| crystal | space group | system | functional | remark | result |
|---|---|---|---|---|---|
| Au4InSn | C2 | - | DFT-LDA | - | electronic density of states near the Fermi level (within about 0.2 eV) 0.308 states/eV per atom |
| Sr2TiRuO6 | P4/mmm | P = 4 GPa | HSE06 hybrid DFT | doubtful | net magnetization 0.2 μB per atom |
| HfZrS2Se2 | - | 2D sheet | HSEsol | - | calculated band gap 1.2 eV |
| ScAl5N6 | C2/m | - | GGA-PBEsol | - | lowest optical phonon frequency at Γ (imaginary shown as negative) 250.6 1/cm; mean electronic dielectric constant ε∞ 6.084; orientationally averaged refractive index in the long-wavelength limit 2.467 |